DFT results

1. K2HgSiS4 (I-4), gap: HSE06, wavelength: 1064, thickness: 500: PBE with independent particles and HSE06's gap, at 1064 nm refractive index at 1064 nm (for photon energies below the direct gap) 2.23, refractive-index anisotropy Δn at 1064 nm (when below the direct energy gap) 0.146